## MeNH2 adsorbed on bare Mo(110), molecular adsorption, coverage 0.89 nm⁻²
vdW-DF2 results
shortest N_ads–Mo_surf bond distance: 2.39 Å